We ran HSE on the nitrogen vacancy with an added hydrogen atom near the interface of SiO₂ deposited on the polar faces of GaN (1.3 Å into the GaN from interface 1, the Ga face, (0001), of GaN against SiO2) (remark: one site in one model; one charge is only metastable; the passivant doesn't stay bonded at the defect; includes a wider rearrangement of the stack; its depth differs with its charge; this method missed its lab check) and found that its (0/-1) charge transition level above the VBM of GaN is 4.32 eV and its (0/-2) charge transition level above the VBM of GaN is 3.82 eV.

When V_N + F near the Al₂SiO₅/GaN(0001) interface (1.5 Å into the GaN from interface 1, the Ga face, (0001), of GaN against Al2SiO5) is calculated with HISS (remark: one site in one model; its depth differs with its charge; the same calculation in HSE06 missed its lab check), the (+2/0) charge transition level above the VBM of GaN is 2.77 eV.

When V_Ga + 2 H near the Al₂O₃/GaN(0001) interface (3.4 Å into the GaN from interface 1, the Ga face, (0001), of GaN against Al2O3) is calculated with HISS (remark: one site in one model; a metastable level in HSE06; includes a wider rearrangement of the stack; an unsure charge correction; the same calculation in HSE06 missed its lab check), the (+5/+4) charge transition level above the VBM of GaN is 0.72 eV.

When a Ga dangling bond (backed by three N) with added F near the interface of Si3N4 on GaN(1-100) (0.6 Å into the GaN from interface 1) is calculated with TASK (remark: one site in one model; a metastable level in HSE06; a lower structure may be missing; the passivant also bonds to other atoms; the carrier is trapped on other atoms nearby; the same calculation in HSE06 missed its lab check), the (+1/0) charge transition level above the VBM of GaN is 0.76 eV.